First-principles data

non-crystalline SiO$_2$ with 4.1 surface OH groups per square nanometer, tricarbonyl(trimethylenemethane)ruthenium adsorbed on a full inhibitor layer of 2,2,6,6-tetramethyl-3,5-heptanedione (enol) (bound by Hthd + OH* → C11H19O2* + H2O; 1.4 per nm²), less one molecule per cell,, 1.45 nm² cell by transition-state theory on rev-vdW-DF2//r2SCAN+rVV10 (remark: not checked against measurements; one patch of a glass that a learned potential made; the slab has a lower form; with estimated vibrations) => Arrhenius activation energy E$_a$,des for desorption of the intact molecule, T = 250 °C 0.58 eV, log10 of the first-order rate constant for molecular desorption in s⁻¹ at 150 °C 10.6, log10 of the first-order rate constant for molecular desorption in s⁻¹ at 250 °C 12.0, log10 of the first-order rate constant for molecular desorption in s⁻¹ at 350 °C 12.8
Si$_3$N$_4$ (amorphous, 4.3 F and 4.3 NH per nm² of surface), aniline adsorbed, 1.16 nm² cell by transition-state theory on ωB97M-V//r2SCAN+rVV10 (remark: not checked against measurements; one patch of a glass that a learned potential made; the slab has a lower form) => Arrhenius activation energy E$_a$,des for desorption of the intact molecule, T = 250 °C 0.84 eV, log10 of the first-order rate constant for molecular desorption in s⁻¹ at 150 °C 8.3, log10 of the first-order rate constant for molecular desorption in s⁻¹ at 250 °C 10.2, log10 of the first-order rate constant for molecular desorption in s⁻¹ at 350 °C 11.5, log10 of the first-order rate constant for molecular desorption in s⁻¹ at 450 °C 12.4
clean (110) surface of tungsten, NH3 adsorbed on a full inhibitor layer of aniline (bound by aniline → C6H6N* + ½ H2; 2.0 per nm²), 1.48 nm² cell by transition-state theory on optB88-vdW//r2SCAN+rVV10 (remark: r2SCAN+rVV10 missed its lab check on layers' densities and losses; the reference surface relaxed to a lower form) => Arrhenius activation energy E$_a$,des for desorption of the intact molecule, T = 250 °C 0.58 eV, log10 of the first-order rate constant for molecular desorption in s⁻¹ at 150 °C 9.6, log10 of the first-order rate constant for molecular desorption in s⁻¹ at 250 °C 10.9, log10 of the first-order rate constant for molecular desorption in s⁻¹ at 350 °C 11.8, log10 of the first-order rate constant for molecular desorption in s⁻¹ at 450 °C 12.4
bare Ru(0001), HfCl4 adsorbed on a full inhibitor layer of C6H6 (bound by C6H6 → C6H6*; 2.5 per nm²), 1.57 nm² cell by transition-state theory on r2SCAN+rVV10 (remark: not checked against measurements; with estimated vibrations) => Arrhenius activation energy E$_a$,des for desorption of the intact molecule, T = 250 °C 0.47 eV, base-10 logarithm of the Arrhenius A factor for non-dissociative desorption in s⁻¹ at 250 °C 16.5, log10 of the first-order rate constant for molecular desorption in s⁻¹ at 150 °C 10.9, log10 of the first-order rate constant for molecular desorption in s⁻¹ at 250 °C 12.0, log10 of the first-order rate constant for molecular desorption in s⁻¹ at 350 °C 12.7
non-crystalline HfO$_2$ with 6.7 surface OH groups per square nanometer, imidazole adsorbed, 1.19 nm² cell by transition-state theory on r2SCAN+rVV10 (remark: not checked against measurements; one patch of a glass that a learned potential made) => Arrhenius activation energy E$_a$,des for desorption of the intact molecule, T = 250 °C 1.39 eV, base-10 logarithm of the Arrhenius A factor for non-dissociative desorption in s⁻¹ at 250 °C 17.6, log10 of the first-order rate constant for molecular desorption in s⁻¹ at 150 °C 1.0, log10 of the first-order rate constant for molecular desorption in s⁻¹ at 250 °C 4.2, log10 of the first-order rate constant for molecular desorption in s⁻¹ at 350 °C 6.3, log10 of the first-order rate constant for molecular desorption in s⁻¹ at 450 °C 7.8
clean (110) surface of molybdenum, tricarbonyl(trimethylenemethane)ruthenium adsorbed on a full inhibitor layer of aniline (bound by aniline → C6H6N* + ½ H2; 2.6 per nm²), less one molecule per cell,, 1.54 nm² cell by transition-state theory on rev-vdW-DF2//r2SCAN+rVV10 (remark: not checked against measurements; the adsorbed molecule has taken so much charge that it has all but reacted; with estimated vibrations) => Arrhenius activation energy E$_a$,des for desorption of the intact molecule, T = 250 °C 4.92 eV, log10 of the first-order rate constant for molecular desorption in s⁻¹ at 150 °C -38.8, log10 of the first-order rate constant for molecular desorption in s⁻¹ at 250 °C -27.6, log10 of the first-order rate constant for molecular desorption in s⁻¹ at 350 °C -20.0